Computed values

Within r2SCAN meta-GGA, ordered Cd0.25Zn0.75O [#156] (calculated at 300 K) is found to have a lattice thermal conductivity along the a axis within a single 100 nm grain of 11 W/m·K, a κL ∥ b (within one 100 nm grain) of 11 W/m·K and a c-axis lattice thermal conductivity of a single 100 nm grain of 4.0 W/m·K. Ag2HgSiTe4 [I-42m] was studied in HSE06 + SOC, where its intrinsic carrier conc. (T = 300 K) equals 1.7e+14 per cm³, its intrinsic carrier conc. (T = 600 K) equals 7.6e+16 per cm³ and its intrinsic carrier conc. (T = 900 K) equals 9.6e+17 per cm³. Within r2SCAN+rVV10, hydrogen [#205] (remark: At 298 K the displacement of H is too large for harmonic theory to hold) is found to have a 1D u_rms(H) at 298 K of 0.604 Å. Within r2SCAN + SOC, kesterite SnZnAg2Te4 (remark: The undoped crystal's own electrons and holes change the coefficient by 10 μV/K or more up to 10¹⁹ per cm³ at 600 K and up to 10¹⁹ at 900 K, and the second set's often at heavier doping and lower temperature too. Those values, of which some even have their sign reversed, hang on the gap, and on giving electrons and holes the same relaxation time. r2SCAN usually makes a gap too narrow. HSE06 gives these bands a gap of 0.69 eV) is found to have an intrinsic carrier conc. (T = 300 K) of 7.7e+15 per cm³, an intrinsic carrier conc. (T = 600 K) of 6.5e+17 per cm³ and an intrinsic carrier conc. (T = 900 K) of 5.1e+18 per cm³. CoBiSeO6 [#163] was studied in r2SCAN+U, where its average second-order on-site IFC of Bi atoms equals 138 N/m, its average second-order on-site IFC of Co atoms equals 522 N/m, its average second-order on-site IFC of Se atoms equals 601 N/m and its average second-order on-site IFC of O atoms equals 241 N/m. Within r2SCAN+rVV10, YCsSe4 [#125] (remark: without LO-TO splitting) is found to have an ω_max(Γ) of 267 cm-1. Within r2SCAN meta-GGA, SnHf3O8 [#3] (calculated at 300 K) is found to have a κL of 11 W/m·K, a κL (isotopically pure) of 11 W/m·K, a lattice contribution to the thermal conductivity with 100 nm grains of 6.8 W/m·K, a lattice contribution to the thermal diffusivity of 4.4 mm²/s, a CV per unit volume of 2.60 MJ/(m³ K) and a heat-capacity-weighted anharmonic phonon linewidth as a percentage of frequency of 1.3. Mg4P6N12Te [#217] was studied in r2SCAN meta-GGA, where its highest infrared-active longitudinal optical mode frequency equals 1169 cm-1. Within r2SCAN+U, V2MnBaK2O8 [#164] (remark: has imaginary modes) is found to have a most imaginary phonon frequency of -36 cm-1, a largest phonon frequency in the Brillouin zone of 961 cm-1 and a highest zone-center longitudinal optical phonon frequency of 955 cm-1. VTi2O4 [#43] (calculated at 300 K) was studied in r2SCAN+U, where its phonon frequency below which 50% of the heat is carried equals 88 cm-1 and its phonon frequency below which 90% of the heat is carried equals 236 cm-1. AlCrSnO6 [P42nm] (at 600 K) was studied in r2SCAN+U, where its κph ∥ a equals 4.7 W/m·K, its lattice thermal conductivity κl in the b direction equals 4.7 W/m·K and its lattice thermal conductivity along the c axis equals 5.1 W/m·K. CrAlInF6 [#5] was studied in r2SCAN+U and HSE06 (remark: signs depend on the cell's orientation), where its piezoelectric stress constant (e34) equals 0.07 C/m2 and its piezoelectric stress constant (e36) equals 0.15 C/m2. Within r2SCAN+rVV10, GaCdAgTe3 [#8] (calculated at 300 K) is found to have a κL of 1.7 W/m·K, a κL (isotopically pure) of 1.7 W/m·K, a lattice contribution to the thermal conductivity with 100 nm grains of 1.0 W/m·K, a lattice contribution to the thermal diffusivity of 1.3 mm²/s, a CV per unit volume of 1.27 MJ/(m³ K) and a heat-capacity-weighted anharmonic phonon linewidth as a percentage of frequency of 3.4. Ag2KPS4 [#121] was studied in r2SCAN meta-GGA, where its shortest P–S distance equals 2.06 Å, its shortest Ag–S distance equals 2.60 Å and its shortest K–S distance equals 3.20 Å. Within r2SCAN+U and HSE06, FeSO4 [Pnma] is found to have a highest infrared-active longitudinal optical mode frequency of 1239 cm-1. Electrons in Cr4BiAgO14 [#79] was studied in r2SCAN + SOC (remark: The electrons are so heavy that they may hop rather than move in bands, which the calculation assumes), where its Seebeck coefficient at 300 K and a carrier concentration of 1e+18 cm⁻³ equals -744 uV/K, its Seebeck coefficient at 300 K and a carrier concentration of 1e+19 cm⁻³ equals -546 uV/K, its Seebeck coefficient at 300 K and a carrier concentration of 1e+20 cm⁻³ equals -347 uV/K and its Seebeck coefficient at 300 K and a carrier concentration of 1e+21 cm⁻³ equals -146 uV/K.